Simulation summary

a-InGaZnO4 (cooling rate 3 K/ps), O atom (bonded to 2 Ga and 1 Zn at 1.84 to 1.98 Å), defect-free, quenched sample 3 | r2SCAN with semicore states (remark: such values missed their lab check; a learned potential made the glass) | ¹⁷O C_Q 4.71 MHz